diamond cubic Si (Fd-3m), Ge on Si's site next to interstitial Ni by r2SCAN (remark: Ge_Si–Ni_i(0) is lower with its parts further apart) -> binding energy of the complex (positive if bound) for Ge_Si× + Ni_i× -> (Ge_Si–Ni_i)× -0.12 eV